First-principles data

DFT-PBEsol gives Cd2PCl (11-20) (R3m, rhombohedral) (film 4.3 angstroms in thickness) a nearest-neighbor distance averaged over all atoms of 2.450 angstrom, a height difference between the highest and lowest nuclei in the film of 3.120 angstrom and a separation of the closest pair of atoms of 2.417 angstrom. DFT-PBEsol predicts that Ga3NAs2 (100) (Imm2, orthorhombic) (film 3.7 angstroms in thickness) has a nearest-neighbor distance averaged over all atoms of 2.041 angstrom, a height difference between the highest and lowest nuclei in the film of 2.895 angstrom and a separation of the closest pair of atoms of 1.851 angstrom. DFT-PBE gives the (11-20) surface of PbSnS2 (R-3m) (6.3 Å film) a nearest-neighbor distance averaged over all atoms of 2.785 angstrom, a height difference between the highest and lowest nuclei in the film of 4.006 angstrom and a separation of the closest pair of atoms of 2.656 angstrom. DFT-PBE predicts that the (11-20) surface of LiGeSi (R3m) (11.6 Å film) has a nearest-neighbor distance averaged over all atoms of 2.484 angstrom, a height difference between the highest and lowest nuclei in the film of 9.725 angstrom and a separation of the closest pair of atoms of 2.382 angstrom. DFT-PBE predicts that a (100) film of Ba2PdO3 (thickness ~10 Å, Pb replacing the outermost Ba atoms) has a nearest-neighbor distance averaged over all atoms of 2.198 angstrom, a distance between the outermost atomic planes of 7.732 angstrom and a shortest interatomic distance between a substituted site and the remainder of the film of 2.164 angstrom. DFT-PBEsol predicts that NbWSi4 (100) (Cmmm, orthorhombic) (film 6.8 angstroms in thickness) has a nearest-neighbor distance averaged over all atoms of 2.566 angstrom, a height difference between the highest and lowest nuclei in the film of 4.699 angstrom and a separation of the closest pair of atoms of 2.496 angstrom. DFT-r2SCAN gives ordered Ga0.2Al0.8Sb (11-20) (R3m, rhombohedral) (film 8.7 angstroms in thickness) a nearest-neighbor distance averaged over all atoms of 2.653 angstrom, a height difference between the highest and lowest nuclei in the film of 7.128 angstrom and a separation of the closest pair of atoms of 2.631 angstrom. DFT-PBEsol gives MnP-type WP (001) (Pnma, orthorhombic) (film 9.3 angstroms in thickness) a nearest-neighbor distance averaged over all atoms of 2.437 angstrom, a height difference between the highest and lowest nuclei in the film of 8.444 angstrom and a separation of the closest pair of atoms of 2.408 angstrom. DFT-PBE gives a (0001) film of Co (thickness ~14 Å, Fe replacing the outermost Co atoms) a nearest-neighbor distance averaged over all atoms of 2.469 angstrom, a distance between the outermost atomic planes of 12.20 angstrom and a shortest interatomic distance between a substituted site and the remainder of the film of 2.542 angstrom. DFT-PBEsol predicts that InCu3O2 (0001) (R-3m, rhombohedral) (film 13.0 angstroms in thickness) has a nearest-neighbor distance averaged over all atoms of 1.931 angstrom, a height difference between the highest and lowest nuclei in the film of 10.59 angstrom and a separation of the closest pair of atoms of 1.821 angstrom. DFT-PBE predicts that a sheet of In4TeS3 has a nearest-neighbor distance averaged over all atoms of 2.592 angstrom, a distance between the outermost atomic planes of 3.533 angstrom, a lattice constant a of 5.922 angstrom, a b of 8.083 angstrom, a mean S–neighbor distance (3 nearest neighbors) of 2.571 angstrom and a mean Te–neighbor distance (3 nearest neighbors) of 2.877 angstrom. DFT-PBE gives a (110) film of NaBi (around 7 Å thick, {100} surface in the parent cubic setting, substitutional Li on the outermost Na sites) a nearest-neighbor distance averaged over all atoms of 3.355 angstrom, a distance between the outermost atomic planes of 4.713 angstrom and a shortest interatomic distance between a substituted site and the remainder of the film of 3.338 angstrom. DFT-PBEsol gives Fe2CoPd (110) (P4/mmm, tetragonal) (film 5.7 angstroms in thickness) a nearest-neighbor distance averaged over all atoms of 2.429 angstrom, a height difference between the highest and lowest nuclei in the film of 3.868 angstrom and a separation of the closest pair of atoms of 2.337 angstrom. DFT-PBE predicts that ordered Ta0.5Nb0.5Ru (110) (P4/mmm, tetragonal) (film 6.5 angstroms in thickness) has a nearest-neighbor distance averaged over all atoms of 2.666 angstrom, a height difference between the highest and lowest nuclei in the film of 4.481 angstrom and a separation of the closest pair of atoms of 2.618 angstrom. DFT-PBE gives Y2ScInN4 (11-20) (R-3m, rhombohedral) (film 5.1 angstroms in thickness) a nearest-neighbor distance averaged over all atoms of 2.174 angstrom, a height difference between the highest and lowest nuclei in the film of 3.456 angstrom and a separation of the closest pair of atoms of 2.083 angstrom. DFT-PBEsol gives the (010) surface of FeNiB (Ima2) (10.0 Å film) a nearest-neighbor distance averaged over all atoms of 2.042 angstrom, a height difference between the highest and lowest nuclei in the film of 9.020 angstrom and a separation of the closest pair of atoms of 1.914 angstrom. DFT-PBE gives the (110) surface of PtCu3 (Pmmm) (6.5 Å film) a nearest-neighbor distance averaged over all atoms of 2.586 angstrom, a height difference between the highest and lowest nuclei in the film of 4.348 angstrom and a separation of the closest pair of atoms of 2.553 angstrom. PBE+D3(BJ) predicts that a sheet of TiS2 (P-3m1, trigonal) (2-layer) has a nearest-neighbor distance averaged over all atoms of 2.411 angstrom, a distance between the outermost atomic planes of 8.463 angstrom and an avg. interlayer spacing of 5.591 angstrom. DFT-PBEsol gives hcp Ag (11-20) (film 8.6 angstroms in thickness) a nearest-neighbor distance averaged over all atoms of 2.773 angstrom, a height difference between the highest and lowest nuclei in the film of 6.954 angstrom and a separation of the closest pair of atoms of 2.768 angstrom. DFT-PBE gives Ag3Cl2Br (100) (Immm, orthorhombic) (film 4.0 angstroms in thickness) a nearest-neighbor distance averaged over all atoms of 2.507 angstrom, a height difference between the highest and lowest nuclei in the film of 4.917 angstrom and a separation of the closest pair of atoms of 2.489 angstrom. DFT-r2SCAN predicts that wurtzite InN (10-10) (film 12.2 angstroms in thickness) has a nearest-neighbor distance averaged over all atoms of 2.115 angstrom, a height difference between the highest and lowest nuclei in the film of 10.25 angstrom and a separation of the closest pair of atoms of 2.044 angstrom. DFT-PBEsol gives the (001) surface of Ti3Sn2Sb2 (C2/m) (10.7 Å film) a nearest-neighbor distance averaged over all atoms of 2.735 angstrom, a height difference between the highest and lowest nuclei in the film of 9.483 angstrom and a separation of the closest pair of atoms of 2.706 angstrom. DFT (LDA) predicts that BeSnAs2 (11-20) (R3m, rhombohedral) (film 5.9 angstroms in thickness) has a nearest-neighbor distance averaged over all atoms of 2.315 angstrom, a height difference between the highest and lowest nuclei in the film of 4.524 angstrom and a separation of the closest pair of atoms of 2.188 angstrom. PBE+D3(BJ) gives a sheet of beta-PbO (Pbcm) (1 layer) a nearest-neighbor distance averaged over all atoms of 2.245 angstrom, a distance between the outermost atomic planes of 2.723 angstrom, a lattice constant a of 4.783 angstrom and a b of 5.606 angstrom.